Simulation summary

vdW-DF-C09 run on LuLaTe6 [Amm2, No. 38], 2D sheet, 1L finished: work function = 5.09 eV
optB86b-vdW run on TiNbN2 [I41/amd, No. 141], S at the N position, 25% S doping finished: DOS within ~0.4 eV of EF = 0.457 states/eV per atom
r2SCAN run on 6H-ZnS [P63mc], (10-10) surface, 10.9 Å film finished: E_vac − E_CBM = 3.88 eV [lab value: ZnS (zincblende, F-43m): electron affinity = 3.9 eV]
PBE run on Ti(0001) slab [P6/mmm, No. 191], 12.1 Å thick film finished: DOS within ~0.2 eV of EF = 1.018 states/eV per atom
PBEsol run on GaNbSi2 [P21, No. 4] finished: ΔHf = -0.21 eV atom⁻¹
optB88-vdW run on Ga4AlP4As [Cm, No. 8] finished: calculated width of the largest electronic gap close to EF = 1.301 eV, calculated electronic gap between occupied and empty levels = 1.301 eV
r2SCAN run on IrPdSi2 [Pmn21] finished: DOS within ~0.4 eV of EF = 0.170 states/eV per atom
PBE run on HfZrSi2(010) slab [Pmc21, No. 26], 15.9 Å thick film finished: surface energy per unit area = 2.27 J/m²
r2SCAN run on C11b NbSi2(100) slab, 4.9 Å thick film finished: surface energy per unit area = 2.33 J/m²
r2SCAN run on MnCoFeNi5 [P4/mmm, No. 123] finished: calculated VBM–CBM gap = 0.00 eV
LDA run on 2H ε-GaSe, 2D sheet, 3 monolayers finished: cleavage energy = 0.14 J/m²
LDA run on D03 Fe3Si, neutral Fe on the Si site, supercell of 32 atoms finished: DOS within ~0.4 eV of EF = 1.002 states/eV per atom, spin polarization near EF = 25.77 %, net spin magnetisation per cell = 35.1 μ_B, largest atomic spin magnetic moment = 2.248 μ_B
PBEsol run on ZrSiC2 [P3m1, No. 156], neutral Zr vacancy defect (site 2 of 3), supercell of 36 atoms (remark: doubtful: the moment doesn't fit the electron count, so bands are partly filled on this k-mesh) finished: calculated electronic gap between occupied and empty levels = 0.000 eV
PBE run on Al6P2As3Sb [Cm, No. 8] finished: volume = 23.5 Å³ per atom
BLYP+D3(BJ) run on In6Al2P6SbAs [Cm, No. 8] finished: volume = 26.0 Å³ per atom
PBE+D3(BJ) run on Zr2TiSnN4Cl4 [Fmm2, No. 42] finished: ε(0) = 28.7
revTPSS run on ZrSn3S8 [C2/m] finished: calculated VBM–CBM gap = 0.59 eV
PBE run on WTa2 [Fmmm], (010) surface, 11.5 Å film finished: DOS within ~0.2 eV of EF = 0.988 states/eV per atom
HSE06@PBE run on LuF3 [P-3m1], (10-10) surface, 10.1 Å film finished: E_vac − E_CBM = 1.85 eV
optB88-vdW run on SnPt2S6 [P-31m], sheet, 2 layers finished: cleavage energy = 0.35 J/m²
r2SCAN run on Ga4AlN3P2 [R3m], (11-20) surface, 3.4 Å film finished: calculated Eg^dir = 2.732 eV
r²SCAN+D3(BJ) run on BiSbSeTe2 [P2/m], sheet, 3 layers finished: effective mass of electrons = 0.10 mₑ
PBE+rVV10L run on alpha-NaAlO2, neutral Na vacancy defect, +1.2% biaxial strain in the (0001) plane of the ordered structure, 28-atom supercell finished: calculated width of the largest electronic gap close to EF = 4.461 eV, calculated electronic gap between occupied and empty levels = 0.000 eV
PBE+D3(BJ) run on LaZrBr2 [R3m, No. 160] finished: lattice constant a = 3.688 Å, unit-cell edge length c = 29.36 Å, calculated density = 5.616 g/cc, average nearest-neighbor distance = 2.912 Å, mean layer spacing = 9.785 Å